| formula | space group | case | functional | remark | mean electron mass [electron masses] | experiment |
|---|---|---|---|---|---|---|
| monoclinic Mg8TiSi3Se16 | Pm, No. 6 | - | SOGGA | - | 2.25 | - |
| tetragonal ZrSnSe2S2 | P-4, No. 81 | at 3 GPa | PBEsol | - | 0.52 | - |
| monoclinic In3Ga2As5 | C2, No. 5 | lattice parameters set to In3Ga2P5 values | PBEsol | - | 0.03 | Ga0.4In0.6As (alloy, F-43m): electron mass = 0.038 m_e (300 K, n-type, n = 1e18 to 1e19 cm-3, infrared reflectivity) |
| C5H10N10O2 | P-1 | at 2 GPa | r2SCAN+D3(BJ)-ATM | doubtful | 4.78 | - |
| trigonal SiP2O6F2 | P-3, No. 147 | (0001) biaxial strain, ε = -1.5% | LDA | - | 0.89 | - |
| ZrS2 | P63mc | - | r2SCAN+rVV10 | - | 0.71 | - |
| trigonal RbNiO6I | P312, No. 149 | - | revTPSS | doubtful | 3.17 | - |
| orthorhombic GaAl2N3 | Amm2, No. 38 | - | HSE06 | - | 0.28 | - |
| rhombohedral LaAlP2O6 | R-3m, No. 166 | at 15 GPa | PBEsol | - | 0.81 | - |
| monoclinic C2H6Zn | P21/c, No. 14 | - | r2SCAN+rVV10 | - | 0.83 | - |
| orthorhombic magnesium silicon nitride | - | - | r2SCAN | - | 0.36 | - |
| orthorhombic silicon monotelluride | Cmc21, No. 36 | under uniaxial strain of +1.5% in the [001] direction | rev-vdW-DF2 | - | 0.21 | - |